Calculated properties

Q: What does transition-state theory with Eckart tunneling on PW6B95-D3(BJ)//ωB97X-D3(BJ) give for the gas-phase reaction of Pt(CH3)2(CO) with CH3CH2I giving the oxidative-addition product Pt(C2H5)(CH3)2I(CO) (remark: the same calculation in ωB97M-V missed its lab check on rates; may be far slower at low pressure; backside and radical paths weren't searched)?
A: The log10 of the rate constant in cm³ molecule⁻¹ s⁻¹ (100 °C, high-pressure limit) is -20.6, the log10 of the rate constant in cm³ molecule⁻¹ s⁻¹ (200 °C, high-pressure limit) is -19.5, the log10 of the rate constant in cm³ molecule⁻¹ s⁻¹ (300 °C, high-pressure limit) is -18.8 and the log10 of the rate constant in cm³ molecule⁻¹ s⁻¹ (400 °C, high-pressure limit) is -18.2.

Q: What does r²SCAN+rVV10 give for the etch step *Ge + *OH + HCl(g) → *Ge-Cl + H2O(g) (HCl turning OH into H2O; once the site has reacted with 1 HCl) on bare (110) surface of rutile GeO2 (computational cell spanning 1.07 nm² in the surface plane) (remark: not checked against measurements; sensitive to the slab's thickness)?
A: The activation barrier (from the adsorbed state) is 0.09 eV, the transition-state energy (relative to the separated reactants) is -0.50 eV and the reverse barrier (from the adsorbed products) is 0.16 eV.

Task: estimate the rev-vdW-DF2 on r²SCAN+rVV10 geometries result for one H2 molecule in amorphous phase of GeSe2 (most favorable site in one cell, center to nearest glass atom 3.4 Å before insertion, shortest contact after insertion 3.24 Å for H–Se) (remark: not checked against measurements; a learned potential made the glass).
Answer: solution energy (from the free gas, negative if bound) -0.13 eV

Q: What does RPBE//rev-vdW-DF2 give for the elementary step CHCHCHCHCCH* → CHCHCHCH* + CHC* on HfN(100) with mixed Hf/N termination (remark: not checked against measurements)?
A: The reaction energy (each species adsorbed separately) is 0.53 eV.

Q: What does HSE06 on r²SCAN geometries give for helium interstitial at the 90° Shockley partial in cubic germanium in Fd-3m (Burgers vector 1/6⟨112⟩, line along ⟨110⟩, glide plane (111), core structure: glide set, with the single-period reconstruction, one defect per 16.1 Å of line) (remark: the same calculation in r2SCAN missed its lab check in Si; the clean core has a lower form, which was corrected for; an electronic state is unsure)?
A: The binding energy to the dislocation (positive if they attract, charge 0) is 0.32 eV.

Task: estimate the HSE06 result for Al on Zr's site next to N on O's site in HfZrO4 in Pc (polar orthorhombic phase, Hf and Zr in alternate (001) planes, charge +1, spin 1/2, on the O site with 1 Hf and 2 Zr at a mean 2.11 Å, about C1 symmetry, nucleus: Hf with 7 O at 2.05 to 2.27 Å, 3.06 Å from the atom with the most spin) (remark: the isotropic part lacks core polarization).
Answer: principal ¹⁷⁷Hf hyperfine value (smallest in size) 25.4 MHz, principal ¹⁷⁷Hf hyperfine value (middle in size) 25.6 MHz and principal ¹⁷⁷Hf hyperfine value (largest in size) 32.3 MHz

Q: What does HSE06 on r²SCAN geometries give for Be-substituted 4H-SiC (P63mc, 6.25% of Si atoms replaced, dopant density 3.0×10²¹ cm⁻³) (periodic neutral impurity centers of 3m symmetry, hexagonal site with a first shell of 4 C, pristine r2SCAN lattice vectors, non-SOC calculation) (remark: not checked against measurements; another form is close in energy, and other methods may prefer it; its carriers are neither clearly free nor bound)?
A: The shift of the conduction band edge on doping (aligned at the host's cores) is 0.267 eV, the spectral weight kept by the conduction band edge is 98 % and the share of the conduction band edge on Be is 0.6 %.

Task: estimate the r²SCAN result for a Zn atom (with a share of the trapped electrons; neighbours O at 1.94, 1.95 and 2.03 Å; nearest metal In at 2.50 Å; 3.86 Å from the defect) at an O vacancy holding one H (charge -1; as H on metal; the missing O was bonded to 3 In and 1 Zn; nearest metals Zn at 1.7 Å, In at 1.9 Å, In at 2.7 Å, Zn at 3.1 Å and In at 3.2 Å) in a-In–Ga–Zn–O with cation ratio In:Ga:Zn = 5:1:6 (remark: a learned potential made the glass; metals trap two of the electrons, and in HSE06 such forms are almost never as stable as charge +1).
Answer: gain of s electrons in the atom's sphere (relative to the same atom without the defect) 0.07

Q: What does r²SCAN give for the (10-15)[1-210] symmetric tilt grain boundary in hcp Ru (pulled along its normal at 0 K with the lateral lattice held, 60-site bicrystal 2.7 Å across at its narrowest with boundaries 12 Å apart, 450 eV cutoff, strain counted from the clean bicrystal's length, tension positive) (remark: not fully relaxed)?
A: The normal stress (at 10.5% strain) is 19.1 GPa, the normal stress (at 12% strain) is 19.4 GPa, the normal stress (at 15% strain) is 18.3 GPa and the normal stress (at 18% strain) is 19.8 GPa.

Q: What does HSE06 ΔSCF on r²SCAN+rVV10 geometries give for a C atom (in CO; bonded to O, and to Si and Ge of the surface) of reacted CO (inserted into a surface Ge-Si bond) on Si0.5Ge0.5(100) with every Si–Ge dimer saturated by OH (on Si) and H (on Ge), adjacent dimers in a row oppositely oriented (surface coverage 0.82 nm⁻²) (remark: one random arrangement of the alloy; other products may be lower; less sure, as electrons probably drifted into a level that the hole pulls down)?
A: The core-level C 1s binding energy (from the vacuum level of the adsorbate-free surface, calibrated to one measured line) is 290.10 eV.

Task: estimate the HSE06 ΔSCF result for an In atom (bonded to 5 O at 2.08 to 2.20 Å; 3.4 Å from the defect's centre; 6.4 Å into the amorphous InGaZnO4 from the other interface) at an O vacancy with added 2 H (charge +4; 6.0 Å into the amorphous InGaZnO4 from the interface) in a stack of amorphous SiO2 film on amorphous InGaZnO4 (remark: atoms' shifts narrowly missed their lab check; one small model of the interface; includes a wider rearrangement of the stack; an unsure alignment; the passivant doesn't stay bonded at the defect).
Answer: core-level In 3d binding-energy shift (relative to the same atom without the defect) 0.97 eV

Q: What does PBEsol on r²SCAN geometries give for the Sc_Zr defect in hexagonal zirconium in P63/mmc (remark: not checked against measurements)?
A: The solution energy (against bulk Sc) is -0.14 eV.

Q: What does HSE06 give for the (Be_Si + F_i) complex in 4H-silicon carbide in P63mc (4H polytype, charge 0, spin 1/2, on the hexagonal site of Si, about Cs symmetry, nucleus: F with 1 C at 1.48 Å and 1 Be at 1.52 Å, part of the defect, 2.29 Å from the atom with the most spin) (remark: in a test radical the isotropic part was over 25% off the all-electron value)?
A: The isotropic ¹⁹F hyperfine coupling a is 464 MHz and the axial ¹⁹F hyperfine coupling b (A∥ = a + 2b) is 37.2 MHz.

Q: What does r²SCAN give for an O atom (bonded to 2 Ga and 1 Zn; 2.85 Å from the defect) at interstitial H (charge -1; as a hydroxyl; nearest metals Ga at 2.5 Å, Zn at 2.5 Å, Zn at 2.5 Å, Ga at 3.0 Å and Ga at 3.0 Å) in amorphous Ga-Zn oxide (Ga:Zn = 2:1) (remark: not checked against measurements; a learned potential made the glass; metals trap two of the electrons; includes a lasting rearrangement of the glass; without the cell's charged background, about 0.2 eV higher per unit of positive charge; with the core hole its sign may differ)?
A: The initial-state O 1s binding-energy shift (relative to its element's mean in the defect-free film) is -0.43 eV and the initial-state O 1s binding-energy shift (relative to the same atom without the defect) is -0.07 eV.

Q: What does ωB97M-V//r²SCAN+rVV10 give for the reaction Zr(OCH3)2* + F* + Si(CH3)3(OCH3)(g) → Zr(OCH3)3* + SiF(CH3)3(g) at a top Zr atom (originally bonded to 6 F) on β-ZrF4(-111) slab (simulation cell with a 1.80 nm² cross-section parallel to the surface) (remark: not checked against measurements; a state may be metastable)?
A: The reaction energy of the ligand's uptake is -0.15 eV.

Task: estimate the HISS result for a vacancy on an O site with F incorporated, near the interface of Al2O3 on InAs(001) with In termination (0.4 Å into the amorphous Al2O3 from interface 1, the upper cation-terminated (001) face of InAs against Al2O3) (remark: one site in one model; includes a wider rearrangement of the stack; a lower structure may be missing; not checked against measurements).
Answer: binding energy (positive if bound) relative to a free F atom (Fermi level at the VBM of InAs) 5.39 eV, binding energy (positive if bound) relative to a free F atom (Fermi level at mid-gap of InAs) 5.66 eV and binding energy (positive if bound) relative to a free F atom (Fermi level at the CBM of InAs) 5.94 eV

Q: What does PBE0-D3(BJ)//ωB97X-D3(BJ) give for gaseous Rh(CH3O)2F4 (remark: the doublet is spin-contaminated, so the true gap may be twice this)?
A: The energy of the doublet relative to the quartet is 7.9 kJ/mol.

Q: What does PBEsol on rescaled r²SCAN geometries give for a suspended (111)-oriented film, 2.92 nm in thickness, of cubic tantalum nitride in Fm-3m (23 atomic layers, symmetric Ta termination) (remark: not checked against measurements)?
A: The excess energy over the bulk crystal (0 K, surplus atoms referred to Ta metal) is 0.119 eV/atom and the excess energy per nominal surface area (0 K, surplus atoms referred to Ta metal) is 2.65 J/m².

Q: What does LAK on r²SCAN geometries give for an O atom (bonded to 3 In; 3.58 Å from the defect) at an O vacancy (charge +2; the missing O was bonded to 2 In and 2 Ga; nearest metals Ga at 2.3 Å, In at 2.4 Å, Ga at 2.4 Å, In at 2.4 Å and Ga at 3.3 Å) in amorphous indium gallium oxide with an atomic In:Ga ratio of 1:2 (remark: such values missed their lab check; a learned potential made the glass)?
A: The quadrupole coupling C_Q of ¹⁷O is 5.49 MHz.

Task: estimate the transition-state theory on rev-vdW-DF2//r²SCAN+rVV10 result for the ligand transfer F* + CCl4 → Cl* + CFCl3, which hands Cl to a top Hf atom (originally bonded to 6 F) on HfF4 (100) surface (simulation cell with a 1.52 nm² cross-section parallel to the surface) (remark: r2SCAN+rVV10 missed its lab check on barriers).
Answer: log10 of the rate of crossing the barrier in s⁻¹ (from the gas at 1 Torr, per free site, 150 °C) -1.2, log10 of the rate of crossing the barrier in s⁻¹ (from the gas at 1 Torr, per free site, 250 °C) -0.7, log10 of the rate of crossing the barrier in s⁻¹ (from the gas at 1 Torr, per free site, 350 °C) -0.3, log10 of the rate constant of crossing the barrier in s⁻¹ (from the adsorbed state, 150 °C) 7.3, log10 of the rate constant of crossing the barrier in s⁻¹ (from the adsorbed state, 250 °C) 8.3 and log10 of the rate constant of crossing the barrier in s⁻¹ (from the adsorbed state, 350 °C) 9.0

Task: estimate the r²SCAN on HSE06 geometries result for the (Ag_Zn + N_O) complex in zinc oxide (charge -1, spin 1/2, about C3v symmetry, nucleus: Ag with 1 N at 2.14 Å and 3 O at 2.25 to 2.26 Å, part of the defect, 2.14 Å from the atom with the most spin).
Answer: net spin on the atom (in its Voronoi cell) 0.240 electrons

Q: What does ωB97X-D3(BJ) give for Al(C2H5)3 + PH3 → Al(C2H5)2(PH2) + C2H6 (gas-phase protonolysis)?
A: The reaction entropy at 298 K and 1 bar is 4.2 J/(mol K) and the zero-point contribution to the reaction enthalpy is 10.4 kJ/mol.

Task: estimate the r²SCAN-D4/SMD//B3LYP-D4 with no outer waters result for the aqueous conversion of [Ba(C2O4)(OH)(H2O)6]⁻ (distorted dodecahedral, singlet, ligand bound by 1 carboxyl O) to [Ba(C2O4)(OH)(H2O)4]⁻ (capped trigonal prismatic, singlet, ligand bound by 2 carboxyl O) (balanced by liquid water; ligand, in any protonation state: oxalate) (remark: not checked against measurements).
Answer: standard Gibbs energy change at 25 °C -2.6 kJ/mol

Q: What does DD-RSH-CAM give for the Sr_Al defect in B3 aluminum phosphide (remark: this method missed its lab check on levels)?
A: The zero phonon line (electron capture at charge 0) is 1.37 eV, the relaxation energy (electron capture at charge 0) is 0.42 eV, the mean phonon energy (electron capture at charge 0) is 34 meV, the classical barrier to nonradiative capture (electron capture at charge 0) is 0.54 eV, the emission peak if radiative (electron capture at charge 0) is 0.95 eV and the emission width at 300 K (electron capture at charge 0) is 0.37 eV.